DFT results

Formula, Space group, Functional, Formation energy [eV/atom], experimental value
K2ZnSiO4, "I-4, No. 82", r²SCANh, -2.35, -
Cs2Hg3Te4, "Ibam, No. 72", PBE, -0.53, -
lithium vanadyl silicate, "C2/m, No. 12", r²SCAN+U, -2.66, -
RaAl2Se4, P2/m, HSEsol, -1.36, -
ScFeC2, "P4/nmm, No. 129", r²SCAN, -0.29, -
Na5InO4, Cc, r²SCAN, -1.53, -
VPdBe, Pnma, r²SCAN, -0.25, -
BeVAsO6, "P1, No. 1", r²SCAN, -2.05, -
Ba2HfMoO6, "I4/mmm, No. 139", r²SCAN+U, -3.19, -
Li3Sc2V2C, "R-3m, No. 166", PBEsol, -0.10, -
ZnAl2Te4, I-42m, r²SCAN, -0.57, -
BrF5, I4, r²SCAN+rVV10, -1.03, -
diphosphorus trioxide, "I213, No. 199", PBE, -1.51, "P4O6 (P21/m): formation enthalpy = -1640 kJ/mol, or -1.7 eV/atom (298 K, relative to white phosphorus)"
SmAgB4O8, "P21212, No. 18", r²SCAN, -2.55, -
TlSb4F13, I-4, r²SCAN, -2.45, -
RbAuO2, Cmcm, r²SCAN+rVV10, -0.90, -
Cs2NbVBr6, P-3m1, r²SCAN+U, -1.49, -
Rb4Na2Pd3H6, "I4/mmm, No. 139", r²SCAN, -0.26, -
Si2H6ClF, Pc, r²SCAN+D4, -0.59, -
CaCrSiO5, "C2/c, No. 15", r²SCAN, -2.87, -
Ba2PbTeO6, "C2/m, No. 12", HSE06, -1.92, -
Cu2Mg2Se2S, "P3m1, No. 156", HSEsol, -0.93, -
LaGa(BO3)2, R-3c, r²SCAN, -2.83, -
Na2NiFeO4, "P-1, No. 2", r²SCAN, -1.56, -
LaIn3, "Pm-3m, No. 221", r²SCAN, -0.59, "formation enthalpy = -49.94 kcal/mol, or -0.5414 eV/atom (AuCu3 type, 298 K, DTA)"
SrAc2O4, "R-3m, No. 166", r²SCAN, -3.37, -
hollandite-type KRu4O8, -, r²SCAN, -1.26, -
tellurium(IV) oxide, "P21/c, No. 14", r²SCAN, -1.02, "TeO2 (P41212): formation enthalpy = -77.75 kcal/mol, or -1.124 eV/atom (298 K)"
CaHfS2, P63/mmc, r²SCAN, -1.91, -
RbPtTe, "P63/mmc, No. 194", r²SCAN, -0.66, -
Al2SeS2, "C2/m, No. 12", HSE06, -1.08, -
NH4P, "P-1, No. 2", r²SCAN+D4, -0.14, -